Pb2SbNbO6 (#38) by HSE06@PBE => theoretical minimum direct energy gap 1.209 eV
manganese sulfide (MnS) (#119), biaxially strained by -0.75% in the (001) plane by PBE => maximum atom-resolved spin moment 4.009 Bohr magnetons, strain energy E_s 0.448 meV atom⁻¹, average in-plane stress (tensile positive) -0.432 GPa; vs measured: unstrained MnS (α, Fm-3m): ordered moment = 5 μB (for Mn, low temperature, neutron diffraction)
Mo2Ru3Co intermetallic (#8) by SevenNet-l3i5 (machine-learned potential) => lowest optical phonon frequency at Γ (imaginary shown as negative) 72.34 cm⁻¹
Cd3Zn3STe5 (Cm), -1% biaxial strain in the (001) plane by LDA => CBM effective mass 0.08 m_0
NaCl-type LaS, under 6 GPa pressure by AM05 => DOS within ~0.2 eV of E_F 0.513 states/eV per atom, average band velocity magnitude at E_F 7.567 10⁵ m/s
tin molybdenum telluride (SnMoTe4), ultrathin sheet by PBE => mean nearest-neighbour distance 2.788 Å, thickness between the outermost atoms 3.679 Å, lattice constant a 3.653 Å, b-axis lattice constant 7.210 Å, mean distance between the tin site and the 6 closest atoms 3.074 Å
gallium aluminum nitride (Ga5AlN6) (#157), biaxially strained by -0.75% in the (0001) plane by PBE (remark: without LO-TO splitting) => highest phonon wavenumber at q = 0 (without LO–TO splitting) 683 cm⁻¹
In4Al2B2Sb3As5 (#38) by HSE06 => theoretical energy band gap 0.48 eV